{"compound": "thermal ALD of Mo on Mo(111) from MoCl4, then Si2H6", "system": "doses: 10 Pa for 2 s then 100 Pa for 10 s, with 5 s purges", "method": "a mean-field microkinetic model on optB88-vdW//rev-vdW-DF2 (worse than guessing on published processes)", "remark": "this model missed its lab check; some by-products' volatility is assumed; self-limited growth", "net growth per cycle (GPC) of Mo at 400 °C [atoms/nm²]": 11}